Q: What does r2SCAN + harmonic transition-state theory give for an oxygen vacancy close to the Si(001)–SiO₂ interface in structural model 3 (2.0 Å into the amorphous SiO2 from interface 1, total charge +1, reaction: among the atoms of Si-H-Si, a step that breaks Si-H and forms Si-Si and O-H) (remark: one path at one site in one model; a more direct path may be much lower; only H's modes are counted; no tunnelling; not checked against measurements)?
A: The hydrogen-to-deuterium isotope effect on the forward reaction rate at 125 °C is 1.9 and the hydrogen-to-deuterium isotope effect on the forward reaction rate at 400 °C is 1.6.

Q: What does r2SCAN + harmonic transition-state theory give for a near-interface Ge dangling bond with three O back-bonds at GeO₂/Ge(001) (3.7 Å into the amorphous GeO2 from interface 2, total charge 0, reaction: Ge-H + NH3 → Ge-NH2 + H2) (remark: one path at one site in one model; the bonds that change differ from those named; more than one step, with one saddle converged; only H's modes are counted, with one too many at the saddle; no tunnelling; not checked against measurements)?
A: The hydrogen-to-deuterium isotope effect on the forward reaction rate at 125 °C is 2.0 and the hydrogen-to-deuterium isotope effect on the forward reaction rate at 400 °C is 1.4.